Calculated properties

- Mn5Ga3Al2 (C2/m), no spin: r2SCAN mean density of states in a window of roughly ±0.4 eV centred on EF 1.726 states/eV per atom
- S1 Se3 Sn2 (P3m1, #156), -0.75% isotropic strain within the (0001) plane: HSE06@PBE computed band gap Eg 1.15 eV
- Ga1 In3 S1 Se3 (P3m1, #156), -1% isotropic strain within the (0001) plane: LDA hole eff. mass (directional harmonic avg.) 0.136 m₀
- Ge1 N4 Si2 (Pm, #6), -0.5% isotropic strain within the (100) plane: GFN1-xTB (tight binding) (remark: doubtful) electron band mass 1.28 m₀